Simulation summary

| compound | system | functional | remark | interatomic distance from the attacked Si center to the Cl of the reacting molecule [Å] |
|---|---|---|---|---|
| OSG network (SiCOH) of composition Si27C18O45H54 with 1.5 silicon atoms per CH3 group | reaction Si-CH3 + HCl → Si-Cl + CH4 of one molecule with one Si-CH3 bond, final state, single site selected for low ETS, initially d(Si–C) = 1.84 Å, attacked Si bonded to 3 O + 1 C, leaving C to 3 H + 1 Si at θ = 109°, 112°, 112° from this bond | r2SCAN+rVV10 | the glass is a bond-switching model | 2.04 |
| a-SiO2 with OH:Si = 1:6 (Si36O75H6 cell) | reaction Si-OH + HCl → Si-Cl + H2O of one molecule with one Si-OH bond, at one 1.62 Å bond picked for a low transition state, with the attacked Si bonded to 4 O, and the leaving O to 1 H and 1 Si at an angle of 118° to the bond, in the product | r2SCAN+rVV10 | the glass is a bond-switching model | 2.03 |